DFT results

r2SCAN meta-GGA gives a neutral palladium vacancy in tetragonal Ni9 Pd1 Pt2 (P4/mmm) (relative to the pure elements, supercell of 48 atoms) a formation energy of 1.72 eV. r2SCAN meta-GGA predicts that a tungsten-on-scandium substitution in hexagonal Al1 Ga1 Sc1 (P$\bar{6}$m2) (1 of 12 replaced) (remark: doubtful) has a substitution energy E$_{sub}$ of 3.15 eV. r2SCAN meta-GGA gives monoclinic Cr2 S4 Zr1 (001) (C2/m) (5.4-Å-thick slab) (remark: doubtful: it includes the strain energy of another functional's geometry) a surface energy γ of 0.62 J/m^2. DFT (PBEsol) predicts that a neutral arsenic vacancy (5-fold site) in tetragonal As3 Ca2 Cu4 Ge1 (P$\bar{4}$m2) (relative to the pure elements, supercell of 30 atoms) has a formation energy of 2.82 eV. r2SCAN meta-GGA predicts that an yttrium-on-titanium substitution in ilmenite nickel titanate (R$\bar{3}$) (1 of 8 replaced) (remark: not the ground state) has a net spin magnetization integrated over the cell of 15 Bohr magnetons and a maximum local spin moment of 1.645 Bohr magnetons. DFT (PBEsol) predicts that a niobium-on-silicon substitution in tetragonal zinc silicate (Zn$_{2}$SiO$_{4}$) (I$\bar{4}$2d) (1 of 4 replaced) has a substitution energy E$_{sub}$ of 2.31 eV. r²SCAN+SOC predicts that a germanium-on-gallium substitution in tetragonal Ga1 Ni1 Pd1 (P4/nmm) (1 of 8 replaced) has a density of states within about 0.4 eV of the Fermi energy of 0.558 states/eV per atom. PBEsol+DMFT predicts that tetragonal As1 Nb1 O1 Y1 (100) (P4/nmm) (5.9-Å-thick slab) has a largest paramagnetic-state d-shell local moment at long times of 0.395 Bohr magnetons, an instantaneous d-shell moment (maximum over sites) of 1.772 Bohr magnetons and a quasiparticle mass enhancement of 1.211. HISS predicts that the (111) surface of Sc6In2N (Fm-3m) (10.3 Å film) has a density of states within about 0.2 eV of the Fermi energy of 0.637 states/eV per atom. r2SCAN meta-GGA gives a neutral oxygen vacancy in cubic Ag1 O8 Pd6 Y1 (Pm$\bar{3}$) (cell size N$_{atoms}$ = 32) a theoretical energy of the lowest unoccupied state relative to the highest occupied state of 0.000 eV. vdW-DF3-opt2 predicts that Cd5ZnS5Se (Cm) has a ΔE$_{f}$ of -0.69 eV per atom. r2SCAN meta-GGA gives Zr substituting for Al (13-fold site) in Fe3Al2Si3 (P-1) (1 in 8) (remark: doubtful) a theoretical energy of the lowest unoccupied state relative to the highest occupied state of 0.198 eV.